First-principles data

orthorhombic Hf₆Ti₇B₁₆ (space group Imm2, #44)
functional: DFT (PBEsol)
rise of pressure for each kelvin at fixed volume and 300 K by PBEsol: 3.74 MPa/K

cubic AcCu₃Tc₄O₁₂ (space group Im3̄, #204)
functional: DFT (PBEsol)
rise of pressure for each kelvin at fixed volume and 300 K by PBEsol: 4.91 MPa/K

tetragonal YRh₂Ge₂ (space group I4/mmm, #139)
functional: DFT (PBEsol)
rise of pressure for each kelvin at fixed volume and 300 K by PBEsol: 4.18 MPa/K

orthorhombic CaMg₉O₁₀ (space group Pmmm, #47)
functional: DFT (PBEsol)
rise of pressure for each kelvin at fixed volume and 300 K by PBEsol: 5.30 MPa/K

tetragonal NaRh₂GaP (space group I4mm, #107)
functional: DFT (PBEsol)
rise of pressure for each kelvin at fixed volume and 300 K by PBEsol: 3.35 MPa/K

orthorhombic BeSiO₃ (space group Aem2, #39)
functional: DFT (PBEsol)
rise of pressure for each kelvin at fixed volume and 300 K by PBEsol: 0.76 MPa/K

orthorhombic NiBe₃Al₂ (space group Cmcm, #63)
functional: DFT (PBEsol)
rise of pressure for each kelvin at fixed volume and 300 K by PBEsol: 5.01 MPa/K

cubic Ba₂CoNbO₆ (space group Fm3̄m, #225)
functional: DFT (PBEsol)
rise of pressure for each kelvin at fixed volume and 300 K by PBEsol: 4.74 MPa/K

orthorhombic Lu₂HfO₄S (space group Cmc2₁, #36)
functional: DFT (PBEsol)
rise of pressure for each kelvin at fixed volume and 300 K by PBEsol: 3.26 MPa/K